First-principles data

| Crystal | Symmetry | Theory | Formation energy [eV per atom] |
|---|---|---|---|
| Cu2SrO2 | I41/amd | rev-vdW-DF2 | -1.5 |